Calculations on brownmillerite Ba2In2O5 with r2SCAN yield a high-frequency relative permittivity of 4.16, an ionic dielectric constant of 10.1, a refr. index of 2.04, a Δn of 0.082, a normal-incidence reflectivity from ε∞ of 0.117 and an electronic polarizability of 18.8 Å³ per formula unit.